Calculated properties

pristine α-Al2O3(0001), surface Al atom (bonded to 3 O, and to C of the adsorbate; 0.4 Å above the adsorbate-free surface's top heavy atom) beside reacted GaEt3 (split into C4H10Ga (on Al and O) and C2H5 (on Al)), adsorption density 0.73 nm⁻² / r²SCAN on r²SCAN+rVV10 geometries (remark: other products may be lower) / Bader charge of Al (ground state): 2.45 e / Bader charge of Al (with the core hole, counting its charge): 2.84 e
bare RuAl(110), surface Al atom (bonded to 6 Ru and 3 Al, and to C and S of the adsorbate; 0.2 Å below the adsorbate-free surface's top heavy atom) beside reacted thiophene (rearranged), coverage 1.00 per nm² / r²SCAN on r²SCAN+rVV10 geometries (remark: other products may be lower) / Bader charge of Al (ground state): 2.10 e / Bader charge of Al (with the core hole, counting its charge): 0.94 e
w-AlN, substitutional tin on the aluminum site (Sn_Al), charge -1, atom: Al with 5 N at 1.95 to 2.04 Å, 4.7 Å from the defect / r²SCAN / Bader charge of Al (ground state): 2.42 e / change in the Bader charge of Al (from the perfect crystal): 0.02 e